Q: What does r2SCAN give for CuNiCoTi (Pmmm)?
A: The C11 is 280 GPa, the C12 is 180 GPa, the C13 is 160 GPa, the C22 is 298 GPa, the C23 is 135 GPa and the C33 is 310 GPa.

Q: What does HSE06 give for Cs3Br2F (Cmcm)?
A: The calculated VBM–CBM gap is 5.06 eV.

Task: estimate the r2SCAN+rVV10 result for Al2MgSe4 (I-42m).
Answer: convex hull distance ΔE_hull 18 meV/atom, energy of cohesion 4.01 eV/atom and calculated density 3.76 g/cm³

Task: estimate the r2SCAN shifted to the HSE06 gap + SOC result for PbZrO3 (I4/mcm).
Answer: direct absorption edge (α = 1 μm⁻¹) 2.98 eV, calculated onset energy in excess of the band gap E_g 0.20 eV, direct absorption edge (α = 10 μm⁻¹) 4.03 eV, direct contribution to the absorption coefficient at 589 nm 0.00 per μm and limiting efficiency of a 0.5-micrometre-thick solar cell based on the direct absorption spectrum 4.2 %

Q: What does r2SCAN give for YbGeTeO6 (P312)?
A: The unsigned on-site spin magnetic moment (Yb, w/ SOC) is 0.20 μ_B.

Q: What does r2SCAN give for IrPdSr2O6 (C2/m)?
A: The average electron effective mass is 3.90 m₀.

Q: What does r2SCAN give for Ni13Tb4C4 (Cmmm) (remark: 4f levels left out)?
A: The calculated VBM–CBM gap is 0.00 eV.

Q: What does r2SCAN give for Cu2AuGaSe4 (I-42m)?
A: The copper 3d occupation number per atom is 9.6, the occupied Cu 3d band center relative to the Fermi level is -2.35 eV, the gold 5d occupation number per atom is 9.6, the occupied Au 5d band center relative to the Fermi level is -3.74 eV, the gallium 4s occupation number per atom is 1.1 and the occupied Ga 4s band center relative to the Fermi level is -7.53 eV.

Q: What does r2SCAN give for Ga4Se3 (Pnnm)?
A: The gallium 4s occupation number per atom is 1.3, the barycentre of the filled part of the Ga 4s band referenced to the valence band edge E_v is -5.42 eV, the gallium 4p occupation number per atom is 1.6, the selenium 4p occupation number per atom is 4.4 and the barycentre of the filled part of the Se 4p band referenced to the valence band edge E_v is -3.07 eV.

Task: estimate the r2SCAN result for Co12CrV3 (P4/mmm).
Answer: magnetization 0.43 T and spin polarization ratio at the Fermi level -93 %

Q: What does r2SCAN give for Li2Sb (P-62c)?
A: The ΔH_f is -0.67 eV/atom.

Task: estimate the r2SCAN result for Nb3TaN (P2/m).
Answer: tantalum 5d occupation number per atom 3.9, occupied Ta 5d band center relative to the Fermi level -1.76 eV, niobium 4d occupation number per atom 4.0, occupied Nb 4d band center relative to the Fermi level -2.34 eV, nitrogen 2p occupation number per atom 4.0 and occupied N 2p band center relative to the Fermi level -5.99 eV

Task: estimate the HSE06 result for C13H14O3S (P-1).
Answer: calculated VBM–CBM gap 4.41 eV

Task: estimate the r2SCAN result for PuCd2NaO6 (R3).
Answer: d_NN(Pu–O) 2.00 Å, d_NN(Cd–O) 2.22 Å and d_NN(Na–O) 2.28 Å

Q: What does r2SCAN give for UPa3N7 (Cmcm)?
A: The average electron effective mass is 12.00 m₀.

Task: estimate the r2SCAN+U result for PuRb2F5 (Pnma).
Answer: net magnetic moment μ 0.00 Bohr magnetons per atom

Task: estimate the r2SCAN+rVV10 result for Ag2AsSe2S (Cmc21).
Answer: occupied Se 4p band center relative to the Fermi level -2.89 eV, sulfur 3p occupation number per atom 4.5 and occupied S 3p band center relative to the Fermi level -3.55 eV

Task: estimate the r2SCAN result for In5Pt6B2 (P-62m).
Answer: density of states at the Fermi level with spin-orbit coupling 0.24 per eV per atom

Task: estimate the r2SCAN result for KTbMo2O8 (Pbcn).
Answer: splitting of the top two valence bands 0.00 eV

Task: estimate the r2SCAN+U result for MnY2SbO7 (Imma).
Answer: ΔH_f -2.88 eV/atom

Q: What does r2SCAN+rVV10 give for KTb(C2O4)(SO4)·H2O (P21/c)?
A: The average electron effective mass is 3.90 m₀.

Task: estimate the r2SCAN+rVV10 result for AlRbP2S7 (C2).
Answer: electron density-of-states effective mass 4.5 m₀, conduction-band effective DOS at 300 K 2.4e+20 per cm³, energy separation between the two lowest conduction bands 0.16 eV, m_h 2.7 m₀, density-of-states mass m_d* for holes 4.5 m₀ and VB effective density of states at 300 K 2.4e+20 per cm³

Task: estimate the r2SCAN result for ordered ZnGa0.5Al2.5 (Cmcm).
Answer: reflectivity at 450 nm 84 %, reflectivity at 550 nm 79 %, reflectivity at 633 nm 75 % and reflectivity at 650 nm 76 %

Q: What does r2SCAN give for Al2V5H2 (C2/m)?
A: The V_zz(Al) is -2.00 ×10²¹ V/m², the Al-site field-gradient asymmetry parameter is 0.05, the unsigned quadrupole coupling constant (QCC) of Al is 7.11 MHz, the frequency of the uppermost Al NQR line is 2.13 MHz, the V_zz(H) is -0.48 ×10²¹ V/m² and the H-site field-gradient asymmetry parameter is 0.48.